r2SCAN+rVV10 run on C7H9ClN4O2 (P-1) finished: energy spacing of the two uppermost valence bands = 0.22 eV
r2SCAN+rVV10 run on Al2Se2IBr (Cm) finished: energy spacing of the two uppermost valence bands = 0.62 eV
r2SCAN+rVV10 run on SnCs6Cl8 (R-3) finished: energy spacing of the two uppermost valence bands = 1.17 eV
r²SCAN run on ZrPbGeO5 (C2/c) finished: energy spacing of the two uppermost valence bands = 0.70 eV
r2SCAN+rVV10 run on SnPb5S6 (C2/m) finished: energy spacing of the two uppermost valence bands = 0.71 eV
r²SCAN run on Al2AuCuSe4 (I-42m) finished: energy spacing of the two uppermost valence bands = 0.00 eV
r²SCAN run on Y5La11O24 (C2) finished: energy spacing of the two uppermost valence bands = 0.07 eV
r²SCAN run on Li3RuH7 (P42/mnm) finished: energy spacing of the two uppermost valence bands = 0.00 eV